Simulation summary

Task: estimate the r2SCAN+U result for SrZn15V16O48 (P1).
Answer: formation energy -2.19 eV/atom

Task: estimate the DFT (r2SCAN) result for the v$_\text{Si}$ (q = 0) defect in BaSiN$_{2}$ (Cmce).
Answer: change of the net moment by a vacancy 0.00 μB

Task: estimate the hybrid DFT (HSE06) result for cubic perovskite SrZrO$_{3}$.
Answer: calculated least direct gap 5.27 eV and calculated band gap with spin-orbit coupling 4.84 eV

Q: What does hybrid DFT (HSE06) give for ZnBe$_{2}$Se$_{3}$ (Cc)?
A: The calculated least direct gap is 3.83 eV.

Task: estimate the HSE06 with spin-orbit coupling where it matters, at 300 K result for Ga$_{4}$SnSb$_{2}$Se (I$\bar{4}$2m).
Answer: density-of-states mass of the holes in HSE06 0.37 mₑ

Task: estimate the HSEsol result for Be$_{8}$Si$_{9}$Sb$_{15}$ (C2) (no spin).
Answer: formation energy 0.05 eV/atom

Q: What does hybrid DFT (HSE06) give for CaCu3Sn4O12 (Im-3)?
A: The calculated least direct gap is 3.24 eV, the density is 6.64 g/cm³ and the energy above competing phases is 19 meV/atom.

Q: What does r2SCAN+U+rVV10 give for BiNiO$_{3}$ (001) (P$\bar{1}$) (remark: may be polar)?
A: The surface energy is 1.12 J/m2.

Q: What does DFT (r2SCAN) give for Cu$_{64}$N (Fm$\bar{3}$m) (no spin)?
A: The density is 9.13 g/cm³, the cohesive energy is 3.88 eV/atom and the states at Fermi level is 0.222 per eV per atom.

Task: estimate the r2SCAN, of the electrons alone, at long wavelengths result for scheelite-type ScVO4 (I41/a).
Answer: refractive index 2.351 and birefringence 0.166

Q: What does r2SCAN+rVV10 give for Ba5(PO4)3F (P63/m)?
A: The density is 4.79 g/cm³, the energy above competing phases is 10 meV/atom and the cohesive energy is 5.99 eV/atom.

Task: estimate the DFT (r2SCAN) result for Y$_{4}$As$_{3}$Se (I4/mmm).
Answer: shear modulus 58 GPa and Young's modulus 141 GPa

Task: estimate the hybrid DFT (HSE06) result for CaGd$_{2}$BeO$_{5}$ (Pna2$_{1}$).
Answer: calculated least direct gap 5.76 eV

Q: What does DFT (r2SCAN) give for CuGa$_{5}$Se$_{8}$ (001) (C2)?
A: The surface energy is 0.44 J/m2.

Task: estimate the r2SCAN+rVV10 result for Sc$_{5}$CuIn$_{3}$ (11$\bar{2}$2) (P6$_{3}$/mcm).
Answer: work function 3.81 eV

Task: estimate the r2SCANh result for LaBi$_{7}$Si$_{8}$O$_{28}$ (C2).
Answer: volume 13.9 Å³/atom